r²SCAN+rVV10 predicts that Ba₄Sb₂SiS₁₁ (#36) has an electron density-of-states effective mass of 2.2 mₑ, a CB effective density of states at room temperature of 8.4e+19 cm⁻³, a CB1–CB2 separation of 0.00 eV, a hole eff. mass of 1.9 mₑ, a density of states effective mass of holes of 1.7 mₑ and a 300 K effective density of valence-band states NV of 5.5e+19 cm⁻³.
r²SCAN+rVV10 gives La₄SnSbSe₂ (#10) an elastic modulus c46 of 19.9 GPa.
DFT-r2SCAN gives L12 Pt₃Ag (#221) (remark: metallic, and in good metals electrons carry most of the heat) a Wiedemann–Franz electronic thermal conductivity at room temperature of 82 W m⁻¹ K⁻¹, a K/G of 3.47, a longitudinal acoustic velocity of 4.09 km s⁻¹, a shear sound velocity of 1.87 km s⁻¹, an average elastic wave velocity vm of 2.10 km s⁻¹, a Debye temperature θD of 251 K and a lower limit of lattice thermal conductivity of 0.70 W m⁻¹ K⁻¹.
r²SCAN+U gives YBiNi₂O₆ (#146) a hole effective mass in the ab plane of 6.8 mₑ and a hole effective mass along the c axis of 4.7 mₑ.